Simulation summary

crystal; symmetry; system; theory; remark; formation energy [eV]
rhombohedral Ni2Co3CuS8; R3m; neutral copper-on-cobalt antisite (Cu(Co)), 28-atom cell, from the pure elements; r2SCAN meta-GGA; -; 1.55
beta-platinum dioxide; -; neutral hydrogen interstitial (H(i)), 24-atom cell, O-rich; DFT-LDA; doubtful: it includes the strain energy of another functional's geometry; -0.83